Simulation summary

Be15Al4O21 (Cm), gap: HSE06, wavelength: 150, thickness: 500 | r2SCAN with independent particles and HSE06's gap, at 150 nm | index of refraction at λ = 150 nm (if hν is below the direct bandgap) 1.91 | optical birefringence at λ = 150 nm (provided ħω is below the direct bandgap) 0.018
Mg3Si4(BF4)6F16 (P-3), gap: G0W0, wavelength: 150, thickness: 500 | r2SCAN with independent particles and G0W0's gap, at 150 nm | index of refraction at λ = 150 nm (if hν is below the direct bandgap) 1.30 | optical birefringence at λ = 150 nm (provided ħω is below the direct bandgap) 0.002